First-principles data

We ran r²SCAN on the (10-10) surface of Mg5Rh2 [P63/mmc] (ending in Mg over 2 Rh) and found that its work function φ is 3.90 eV.
We ran r²SCAN with HSE06 band edges on interstitial Se in MgZn3Se4 [P-43m] (remark: further charges may be stable) and found that its (0/2+) transition level above the valence band is 0.40 eV and its (0/2+) transition level below the conduction band is 2.24 eV.
When PrOI [P4/nmm] is calculated with r²SCAN+rVV10, the layer thickness between outermost atomic planes is 6.16 Å, the monolayer strain on release from the crystal is -0.2 %, the interlayer spacing in the crystal is 9.20 Å and the min. interlayer contact length is 4.24 Å.
We ran r²SCAN on a (110)-oriented surface of MnFeAl2 [Pmmm] (MnFeAl2 termination above MnFeAl2) and found that its outward shift δz of outer Mn atoms with respect to mid-slab is 0.05 Å, its outward shift δz of outer Fe atoms with respect to mid-slab is -0.10 Å and its outward shift δz of outer Al atoms with respect to mid-slab is 0.11 Å.
We ran r²SCAN+U on a statistically disordered mixed crystal of Ir0.5V0.5O2 [P42/mnm] and found that its mean absolute spin magnetic moment within Ir atomic spheres is 0.21 Bohr magnetons and its mean absolute spin magnetic moment within V atomic spheres is 0.94 Bohr magnetons.
We ran r²SCAN+rVV10 on the (001) surface of Al2Te5 [C2/m] (ending in half a plane of Te over Te and AlTe, from the bulk band edges) and found that its electron affinity (EA) is 3.97 eV.
When F on Te's site in Sb2Te2S [R-3m] (in the growth that favours it most) is calculated with r²SCAN+rVV10 with HSE06 band edges, the E_form at the VBM (q = +1) is 0.75 eV, the E_form at the VBM (q = 0) is 1.20 eV and the E_form at the VBM (q = -1) is 1.77 eV.
We ran r²SCAN with HSE06 band edges on an interstitial H atom in SrMg3SiN4 [I41/a] (in the growth environment that most promotes this defect) and found that its defect formation enthalpy with the Fermi energy at midgap is 0.98 eV.